DFT results

Crystal	Symmetry	System	Theory	E_form [eV]
Hf2Zr3VN6	C2	neutral Zr vacancy (site 1 of 3), 36-atom cell, from the pure elements	DFT (PBEsol)	3.12